[r2SCAN] HfTiNi₂Si₈ (space group #10): Ti–neighbour distance averaged over the 8 closest atoms = 2.676 Å, Hf–neighbour distance averaged over the 8 closest atoms = 2.708 Å
[PBEsol] V₉Ti₂Re (space group #65): Ti–neighbour distance averaged over the 8 closest atoms = 2.660 Å